compound, case, functional, remark, rise of the absorption edge (undoped host with as many electrons in rigid bands) [eV], optical effective mass (undoped host with as many electrons in rigid bands) [m_e], unscreened plasma energy (undoped host with as many electrons in rigid bands) [eV]
InGaZnO4 (space group R3m) with 1.56% H substitution on the O sublattice (7.7×10²⁰ cm⁻³), "crystal with Ga and Zn in separate layers, periodic array of neutral dopants, site beside 1 Ga and 3 Zn, at the undoped r2SCAN lattice, no spin-orbit coupling", TASK on r²SCAN geometries, the same calculation in HSE06 missed its lab check, 0.922, 0.402, 1.62